KBiNiBr6 in P312, no. 149; r2SCAN+U+rVV10; atomic volume: 32.9 Å3/atom